First-principles data

orthorhombic ClI₂Ti [Cmcm]
functional: r2SCAN+U+rVV10 shifted to the HSE06 gap
theoretical absorption edge offset above Eg: 0.17 eV
direct absorption onset at α = 10 μm⁻¹: 2.93 eV
coefficient of direct absorption for 589 nm light: 0.00 per μm
theoretical maximum power conversion efficiency of a 0.5 μm thick solar cell from direct absorption: 13.3 %

monoclinic PuTe₆Th₂Tl₃ [C2/m]
functional: r2SCAN+rVV10
spin polarization of the current: 96 %

orthorhombic C₆H₁₆Cl₂N₁₂O [Cmc2₁]
functional: r2SCAN+rVV10
electron effective mass mn* (density of states): 3.6 m0
NC (300 K): 1.7e+20 per cm³
splitting between the lowest and second-lowest conduction bands: 0.00 eV
effective mass of holes: 15 m0
valence band DOS mass: 15 m0
NV (300 K): 1.4e+21 per cm³

orthorhombic GeSe₂Sr [Pmc2₁]
functional: r2SCAN+rVV10
elastic stiffness C44: 20.8 GPa
elastic stiffness C55: 29.4 GPa
elastic stiffness C66: 42.5 GPa

Cu3Au-type Mn₃Sb
functional: r2SCAN
remark: metallic, and in good metals electrons carry most of the heat
electronic thermal conductivity at 300 K from the Wiedemann–Franz law (PBEsol): 22 W/m·K
bulk-to-shear modulus ratio: 1.64
speed of sound (longitudinal): 4.18 km s⁻¹
speed of sound (transverse waves): 2.42 km s⁻¹
average sound velocity: 2.69 km s⁻¹
T_Debye: 316 K
κ_min: 0.78 W/m·K

monoclinic Ga₂La₈Zn [C2/m]
functional: r2SCAN
optical reflectivity R at 450 nm: 66 %
optical reflectivity R at 550 nm: 65 %
optical reflectivity R at 633 nm: 66 %
optical reflectivity R at 650 nm: 66 %

orthorhombic IrLa₂Mg₄Pd [Amm2]
functional: r2SCAN
DOS at the Fermi level (SOC included): 0.58 per eV per atom

orthorhombic Al₆Fe₅Ni [Cmmm]
functional: r2SCAN
K0: 138 GPa